Simulation summary

OFR2 run on Ag2AsMn2S6 in C2/m, collinear AFM, moments changing sign from one (100) plane to the next (remark: doubtful: it includes the strain energy of another functional's geometry) finished: total energy relative to the ferromagnetically initialized calculation = -93.40 meV per Mn atom
DFT (PBEsol) run on CrMn8Ta6V in I4/mmm finished: lowest q = 0 optical phonon frequency ν_opt (minus sign if imaginary) = 63.93 cm⁻¹